DFT results

[SG4] Cu2 Ta3 Ti1 V6 [R3m] (remark: doubtful: it includes the strain energy of another functional's geometry): Ti2V3Cu–Ta2V3Cu mixing energy (R-3m endmembers as reference) = 2.281 meV atom⁻¹